Simulation summary

Calculations on NaBaAs in P-62m with diffusion Monte Carlo on cohesion (with LDA's fixed nodes, against r2SCAN) yield a DMC correction to the cohesive energy of -0.02 eV per atom. With DFT (r2SCAN), we obtain for Gd3Ni8Sn4(10-11) in P63mc a specific surface energy of 1.40 J/m^2. Calculations on tau4-FeAl3Si2(100) in Pbcn (NSP calculation) with DFT (r2SCAN) yield a specific surface energy of 1.42 J/m^2. With AFQMC on the volume (with the RPA's size correction), we obtain for AgAlGeTe4 in I-4 a bulk modulus K calculated with AFQMC of 34 GPa, an AFQMC atomic volume of 31.03 Å^3/atom and an AFQMC volume correction of -2.3 %. With hybrid DFT (HSE06), we obtain for BaFe2(SeO3)4 in P2/c an E_form of -1.35 eV per atom. With DFT (r2SCAN), we obtain for TiCrC2 in P63/mmc a bulk modulus B of 258 GPa. With DFT (r2SCAN), we obtain for alpha-cristobalite gallium phosphate(101) (remark: perhaps lowered by a distortion) a specific surface energy of 0.94 J/m^2. With DFT (r2SCAN), we obtain for Sc4TiCo5 in P4/mmm a maximum atomic magnetic moment μ_max of 1.25 Bohr magnetons, a μ_0M of 0.13 T and an absolute DOS spin polarization at E_F of 36 %.